First-principles data

Within HSE06 (VASP, on a learned potential's structure), Se migrating via a Si⁴⁺-N-Si⁴⁺ linkage, with N on the O site, in model B of amorphous SiO2 strained by -2.1% (across linkage 1, Si-O-Si 114°) is found to have a migration barrier of 0.55 eV.
Within PET-MAD (a learned potential), B hopping along Si²⁺-O-Si²⁺ at a Si(001)/SiO2 interface, model B (across 18: Si-O-Si 147°) with charge +1 is found to have a migration barrier of 1.62 eV.